Calculated properties

Sn2Ge3Si3 in Pm, neutral Si interstitial, 32-atom cell by DFT (PBE) => density of states within about 0.4 eV of the Fermi energy 0.133 states/eV per atom
Pb2SiGeO6 in Cm by r2SCAN meta-GGA (remark: doubtful: so small a gap may close between the k-points) => calculated E$_{g}$ 0.09 eV